With rev-vdW-DF2, we obtain for adsorbed CHCCHC on Ir(100) a shortest C–Ir bond length between adsorbate and surface of 1.97 Å, a longest C-C bond length in the adsorbate of 1.47 Å and an adsorbate C–H bond length of 1.10 Å.
With rev-vdW-DF2, we obtain for CF2 on unpassivated IrO2(110) (adsorbed without dissociation, 0.83/nm²) (remark: the thin slab distorts; at best metastable, as a reacted form is lower in r2SCAN+rVV10) a shortest bond from adsorbate C to surface Ir of 2.10 Å.